formula; symmetry; functional; remark; energy relative to the Imm2 ordering with 100% unlike pairs [meV/atom]
monoclinic intermetallic BaSrAu2Sn; Cm, monoclinic; N12; doubtful: it includes the strain energy of another functional's geometry; -2.483